| Crystal | System | Method | Remark | Result |
|---|---|---|---|---|
| amorphous Ga-Zn oxide (Ga:Zn = 1:1) | Ga atom (with a share of the trapped electrons; neighbours O at 1.80 and 1.90 Å; H at 2.14 Å; nearest metal Zn at 2.35 Å; 1.85 Å from the defect) at an O vacancy holding one H (charge -1; as H on metal; the missing O was bonded to 2 Ga and 1 Zn; nearest metals Ga at 1.8 Å, Ga at 1.8 Å, Zn at 2.4 Å, Zn at 3.0 Å and Zn at 3.3 Å) | r2SCAN | such values missed their lab check; a learned potential made the glass; metals trap two of the electrons; the sign means little, as η is near 1 | C_Q(⁷¹Ga) -50.5 MHz; EFG asymmetry parameter η 0.96 |
| non-crystalline In-Ga oxide of metal composition In:Ga = 1:5 | Ga atom (bonded to 5 O; to 4 O without the defect; 2.35 Å from the defect) at an O vacancy (charge +2; the missing O was bonded to 3 Ga; nearest metals Ga at 1.6 Å, Ga at 2.4 Å, Ga at 3.1 Å, In at 3.3 Å and Ga at 3.6 Å) | LAK on r2SCAN geometries | such values missed their lab check; a learned potential made the glass; includes a lasting rearrangement of the glass | C_Q(⁷¹Ga) -20.8 MHz |
| non-crystalline In-Ga oxide of metal composition In:Ga = 1:2 | Ga atom (bonded to 5 O; 2.98 Å from the defect) at interstitial H (charge +1; as a hydroxyl; nearest metals Ga at 2.3 Å, Ga at 2.5 Å, Ga at 2.6 Å, In at 2.8 Å and In at 2.9 Å) | HSE06 on r2SCAN geometries | such values missed their lab check; a learned potential made the glass | C_Q(⁷¹Ga) 15.2 MHz |
| non-crystalline Ga-Zn oxide of metal composition Ga:Zn = 2:1 | Ga atom (bonded to 5 O at 1.83 to 2.13 Å), melt-quench model no. 7, without defects | r2SCAN with semicore states | such values missed their lab check; a learned potential made the glass | C_Q(⁷¹Ga) 26.4 MHz |